Simulation summary

formula	space group	case	method	remark	result
AlN(10-10) with 1 ML OH atop surface Al and 1 ML H atop surface N (one per site)	-	band of the O-H stretch of weakly hydrogen-bonded OH bonded to Al (4 modes per cell) at the reacting site before the step O-H* + HfCl4 → O-HfCl3* + HCl, cell area 0.9 nm²	r2SCAN+rVV10	-	harmonic vibrational frequency (intensity-weighted average) 3751 cm⁻¹; harmonic frequency with H replaced by D 2731 cm⁻¹
aqueous SiH3-H + H2O reaction (Si–H cleavage assisted by H3PO4)	-	microsolvated by 3 additional H2O, c(etchant) = 1 mol/L, direct path without an adduct	ωB97M-V/C-PCM//B3LYP-D4	this method missed its lab check; the change with temperature is unreliable	base-10 logarithm of the per-bond Eyring rate in s⁻¹ at 80 °C and an etchant concentration of 1 mol L⁻¹ -8.5; base-10 logarithm of the per-bond Eyring rate in s⁻¹ at 160 °C and an etchant concentration of 1 mol L⁻¹ -6.0
Rh	Fm-3m	Ti_Rh-N_i pair, supercell of 108 sites, pair distance 3.38 Å, 3 shared host neighbours, N with 6 neighbouring Rh	r2SCAN meta-GGA	not checked against measurements; the interaction reaches far, so further shells and periodic images may matter	binding energy E_b (positive values indicate an attractive interaction) 0.086 eV
amorphous indium-gallium oxide (1:2 In:Ga)	-	In atom (bonded to 5 O; 3.95 Å from the defect) at an O vacancy (charge +2; the missing O was bonded to 2 In and 2 Ga; nearest metals In at 2.0 Å, Ga at 2.3 Å, Ga at 2.4 Å, In at 2.5 Å and In at 3.5 Å)	r2SCAN meta-GGA	such values missed their lab check, which had only other elements; a learned potential made the glass	quadrupole coupling constant C_Q of ¹¹⁵In 255 MHz; electric field gradient asymmetry parameter 0.38
cubic diamond (C)	-	O-O pair (OC–OC), charge +1, spin 1/2, about Cs symmetry, nucleus: C with 4 C at 1.53 to 1.55 Å, 2.34 Å from the atom with the most spin	DD-PBE0 on HSE06 geometries	-	isotropic ¹³C hyperfine coupling constant 30.0 MHz; ¹³C anisotropic hyperfine parameter b (A∥ = a + 2b) 3.26 MHz; net spin within the atom's Voronoi cell 0.028 electrons
diamond cubic Si	Fd-3m	Se on Si's site next to interstitial F, charge 0, spin 1/2, about Cs symmetry, nucleus: Si with 4 Si at 2.36 to 2.37 Å, 5.83 Å from the atom with the most spin, mean of 6 alike	r2SCAN on HSE06 geometries	probably depends on the cell's size; sensitive to the k-mesh; the isotropic part lacks core polarization	²⁹Si isotropic hf coupling (A_xx + A_yy + A_zz)/3 -18.7 MHz; anisotropic ²⁹Si hyperfine constant b (A∥ = a + 2b) -0.29 MHz
amorphous phase of In-Ga-Zn-O with 5:1:3 cation stoichiometry	-	In atom (with a share of the trapped electrons; neighbours O at 2.11, 2.34, 2.43 and 2.64 Å; nearest metal In at 2.97 Å; 1.62 Å from the defect) at an O vacancy holding one H (charge -1; as H on metal; the missing O was bonded to 3 In and 1 Zn; nearest metals In at 1.6 Å, In at 2.0 Å, Zn at 2.1 Å, In at 2.7 Å and In at 3.4 Å)	r2SCAN meta-GGA	a learned potential made the glass; it may ionize in a larger cell; metals trap two of the electrons, and in HSE06 such forms are almost never as stable as charge +1	Δn_s in the atomic sphere relative to the same atom without the defect 0.20
wurtzite BeO	P63mc	interstitial Fe	r2SCAN with HSE06 band edges	a lower state may be missing; not converged with the cell's size; less sure for a partly filled d or f shell; the host's gap may be too narrow	(-2/0) defect level above the top of the valence band 7.87 eV; (-2/0) defect level below the bottom of the conduction band 1.69 eV
polar orthorhombic ZrO2 (space group Pca2_1) with 6.25% of the cations replaced by Mg and 6.25% by Mo	-	stress-free, one Zr28Mg2Mo2O64 SQS, most favourable unconstrained ferroelectric reversal path identified in a cell of 32 f.u.	DFT-LDA	not checked against measurements; the saddle is unconfirmed	ferroelectric switching energy barrier 28.5 meV per formula unit
*MoOI2 → *MoOI + *I on Mo5Si3(110) (Si-terminated)	-	-	harmonic transition-state theory on RPBE//rev-vdW-DF2	the barrier may be too low, as DFT didn't follow the whole path	log10(k_f/s⁻¹) at 200 °C 5.6; log10(k_f/s⁻¹) at 300 °C 7.0; log10(k_f/s⁻¹) at 400 °C 7.9; base-10 logarithm of the per-site reverse rate constant in s⁻¹ at 300 °C and unit coverages 5.1
Si0.5Ge0.5(001)-(2×1) at the Si in-plane lattice parameter (ε = −2.0%), otherwise clean	-	reaction GaCH3* → Ga* + CH3* (decomposition of an adsorbed fragment; the group's CH3 moves to a surface Ge atom that is two bonds from its site) bridging the two atoms of one dimer (Si and Si), 2.36 nm² surface cell	r2SCAN+rVV10	this method missed its lab check on barriers; one random arrangement of the alloy; the surface rearranged as it relaxed	E_a from the start of the path 0.97 eV; barrier for the reverse reaction 1.56 eV
the gas-phase dissociative electron attachment e⁻ + SnMe(OMe)2 → Sn(OMe)2 + CH3⁻	-	-	CCSD(T)//ωB97X-D3(BJ)	not checked against measurements	thermochemical threshold E_th(0 K) 0.68 eV
zinc-blende SZn	-	Sn incorporated on the Zn sublattice (SnZn), most stable geometry for each charge state	r2SCAN meta-GGA	not checked against measurements	one third of the trace of the isotropic elastic dipole tensor, Tr(P)/3, in the 0 charge state (positive if the defect expands the lattice) 10.9 eV
SiH3Cl adsorbed on Ru/Si-terminated CsCl-type RuSi(110) precovered with 6.2 CO per nm²	-	surface cell area 0.97 nm²	rev-vdW-DF2	it may split as it lands	Bader charge on the adsorbate (net) 0.03 e; adsorption-induced work function change -0.12 eV; harmonic ν_max of the adsorbate 2164 cm⁻¹
reaction of SiF3(Si(GeH3)2(SiH3)) with HF in water to yield SiF4 and SiH(GeH3)2(SiH3)	-	undissociated solutes at 1 mol L⁻¹ in pure water, no explicit solvent molecules	ωB97M-V/C-PCM//B3LYP-D4	checked against only a few measurements	change in Gibbs energy on reaction at 25 °C -121.8 kJ mol⁻¹
Mo(110) with 0.5 ML O in threefold hollows, (2×1)	-	one impact of a neutral 35 eV Ar atom, impact along the surface normal, aimed at 0.1 Å from the centre of the broadest gap between the top-lying atoms, b = 1.57 Å relative to Mo 0.1 Å below the top and b = 1.60 Å relative to Mo 0.1 Å below the top, slab at 0 K, depths from the host's highest atom, sign negative above it	r2SCAN molecular dynamics	one trajectory, not a mean	nearest-neighbor distance of the projectile at t = 36.5 fs 1.79 Å; nearest-neighbor distance of the projectile at t = 51.4 fs 1.77 Å; nearest-neighbor distance of the projectile at t = 74.4 fs 2.45 Å; nearest-neighbor distance of the projectile at t = 104.3 fs 2.75 Å; nearest-neighbor distance of the projectile at t = 132.5 fs 3.03 Å; nearest-neighbor distance of the projectile at t = 159.8 fs 3.64 Å
Zr	P63/mmc	Pd migration by the vacancy mechanism, on Zr's site, paired with a vacancy of Zr	PBEsol on r2SCAN geometries	the same calculation in r2SCAN missed its lab check on differences between solutes	activation energy of diffusion with equilibrium vacancies 2.93 eV; activation energy for diffusion with a frozen-in vacancy concentration 0.75 eV
Ti-substituted Zn0.67Mg0.33O in the rocksalt structure (cation-site occupancy: 4.17% Ti, 4.17% compensating vacancies)	-	no applied stress, one SQS realization with cell contents Zn28Mg16Ti2O48	DFT-LDA	the same calculation in r2SCAN+rVV10 missed its lab check	E − E_wz -7.8 meV per formula unit
θ-TaN	P-6m2	Co on Ta's site next to a vacancy of Ta, in the lowest form on its migration path	DFT (PBEsol)	a doubtful electronic state; not checked against measurements	solute local moment 1.5 μ_B; defect-induced magnetic moment change ΔM 2.0 μ_B
CuAu-I ordered As2GaIn	-	Si-vacancy pair (SiIn–VGa), In and Ga in alternate (001) planes (the real alloy is mostly random), charge -2, C1 symmetry, local vibrational mode: the 2nd highest of 3	RPBE at r2SCAN's lattice	-	harmonic mode frequency ω (64-site supercell, Brillouin zone sampled at one point) 344 cm⁻¹
β-N4Si3	-	Al-C pair (AlSi–CSi), net magnetization 2 μB (q = +1), 1 μB (q = 0)	DD-r2SCAN	the same atoms are lower as another defect; from an extrapolated curve; such barriers missed their lab check, and real ones can be far lower	height of the crossing point above the initial-state minimum in the configuration coordinate diagram, hole capture at q = 0 0.02 eV; non-radiative hole-capture barrier by Marcus theory, starting from charge state 0 0.03 eV
low-cristobalite SiO2(101) (single-silanol coverage: 4.9 nm⁻²)	-	band of the Hf-O stretch of OH bonded to Hf (mixed with the motion of the slab's own bonds; the higher in wavenumber of 2 such; one mode per cell) at the reacting site before the step O-Hf(C5H5)(OH)2* + H2O → O-Hf(OH)3* + CpH (earlier: HfCp(NMe2)3 binds at O-H and loses NMe2 as HNMe2, then H2O replaces the grafted group's NMe2 with OH, releasing HNMe2 (twice)), cell area 1.6 nm²	r2SCAN+rVV10	less sure, as it couples to atoms that were held	relative contribution of the named vibration to the band 47 %
perovskite SrTiO3 with 6 Pb for Sr in 8 formula units	-	one quasi-random cell, stress-free, space group P4mm, pseudocubic axes a ≤ b ≤ c	PBEsol on r2SCAN+rVV10 geometries	not checked against measurements	average Born effective charge of Pb along the a axis 3.66 e; average Born dynamical charge of Pb along b 3.66 e; ⟨Z*_cc⟩ of Pb 3.56 e; average Born effective charge of Sr along the a axis 2.76 e; average Born dynamical charge of Sr along b 2.76 e; ⟨Z*_cc⟩ of Sr 2.61 e
interstitial Si near the interface of SiO2 on Si(001) (model 3)	-	2.3 Å into amorphous SiO2 from interface 1, bonded to 2 O + 2 Si at charge +2 and to 3 Si at charge -2	HSE06 hybrid DFT	one site in one model; the defect moves or rebonds away from this site	net spin polarization N↑ − N↓ in charge state 0 0.00 μ_B; shortest interatomic distance from the Si atom to a bonded neighbour, O, charge state 0 1.621 Å; intrinsic atomic orbital (IAO) partial charge of Si in charge state 0 0.52 e
β-Ga2O3	C2/m	Mo on Ga's site, charge 0, spin 3/2, on the Ga site with 6 O at a mean 2.00 Å, about Cs symmetry, nucleus: O with 2 Ga at 1.82 Å and 1 Mo at 2.06 Å, 2.06 Å from the atom with the most spin	DD-PBE0 on HSE06 geometries	-	a_iso(¹⁷O) 1.66 MHz; anisotropic ¹⁷O hyperfine coupling constant b (A∥ = a + 2b) -1.74 MHz; eQV_zz/h at the ¹⁷O nucleus 6.04 MHz; net spin within the atom's Voronoi cell 0.092 electrons
missing oxygen atom with 2 added hydrogen atoms near the Si(001)/Si4O5N2 interface	-	z = 1.5 Å into amorphous Si4O5N2, with z = 0 at interface 1	TASK	one site in one model; one charge is only metastable; its depth differs with its charge; the same calculation in HSE06 missed its lab check	trap energy E_T − E_V for the +1/0 transition, referenced to the Si valence band -1.86 eV
HfO2(-111) (monoclinic, fluorinated surface, 18.3 F/nm²)	-	reaction Hf(SCH3)3* + F* → Hf vacancy + HfF(SCH3)3(g) at a top Hf atom (originally bonded to 6 F; already out on the surface, 6.3 Å from its lattice site), restructured surface, 1.31 nm² supercell	HSE06-D3(BJ)//r2SCAN+rVV10	not checked against measurements; includes a rearrangement of the surface; the surface has many rebuilt forms, and lower ones may exist; the surface is metastable, as it has a lower form	E_des(etch product) 3.78 eV
organosilicate glass (SiCOH) with CH3/Si = 1/3 (Si30C10O55H30 model)	-	reaction Si-CH3 + HBr → Si-Br + CH4 of one molecule with one Si-CH3 bond, pre-reaction complex at one 1.83 Å Si–C bond chosen for a low-energy transition state, attacked Si bonded to 3 O and 1 C, leaving C bonded to 3 H and 1 Si at 110°, 110° and 112° to that bond	r2SCAN+rVV10	the glass is a bond-switching model	Bader charge on the attacked Si atom 3.16 e; net atomic charge of the leaving C from Bader analysis -0.76 e; net atomic charge of the molecule's Br from Bader analysis -0.20 e; net Bader charge on the transferring H 0.19 e
amorphous In-Ga-Zn oxide (In:Ga:Zn = 1:4:1)	-	O atom (bonded to 2 Ga and 1 Zn at 1.83 to 1.99 Å) (the lower in coupling of 2 such), defect-free, quenched sample 7	LAK on r2SCAN geometries	such values missed their lab check; a learned potential made the glass	¹⁷O quadrupolar coupling constant C_Q 4.88 MHz
h-BN	P6_3/mmc	Si-vacancy pair (SiB–VN), at the measured lattice, charge +1, spin 1/2, about C2 symmetry, nucleus: N with 3 B at 1.42 to 1.47 Å, 1.42 Å from the atom with the most spin, mean of 2 alike	DD-PBE0 on HSE06 geometries	-	¹⁴N Fermi contact hyperfine constant 2.15 MHz; ¹⁴N dipolar HFCC A_dip (A∥ = A_iso + 2A_dip) 0.90 MHz; ¹⁴N quadrupole coupling constant e²qQ/h -0.55 MHz; net spin within the atom's Voronoi cell 0.005 electrons
the reaction TiF4* → TiF3* + F* on Al-terminated γ-TiAl(110) precovered with 8.8 CH3 per nm²	-	1.37 nm² cell	harmonic transition-state theory on optB88-vdW//rev-vdW-DF2	the same calculation in rev-vdW-DF2 missed its lab check on clean surfaces' barriers; the surface itself rearranges; the layer rearranges into a higher form than its reference, and a lower one may exist; the layer has a lower arrangement that the search missed; the barrier may be too high, as the path starts above the reactants' lowest state; the search may have missed a lower arrangement of the layer; may include a further rebuilding of the surface; the layer is metastable; may be too fast, as any rise to the separated fragments isn't counted	log10(k_f/s⁻¹) at 200 °C -3.2; log10(k_f/s⁻¹) at 300 °C -0.3; log10(k_f/s⁻¹) at 400 °C 1.6
clean NiO(100) surface	-	etch step *OH + *OH → *O + H2O(g) (H2O forming from OH and a neighbouring OH; once the site has reacted with 2 HBr), 1.38 nm² surface cell	transition-state theory on rev-vdW-DF2//r2SCAN+rVV10	not checked against measurements; no Hubbard U; the initial surface may have a lower form	log10 k for crossing the barrier at 25 °C (k in s⁻¹) -0.5; log10 k for crossing the barrier at 250 °C (k in s⁻¹) 5.4; log10 k for crossing the barrier at 600 °C (k in s⁻¹) 8.5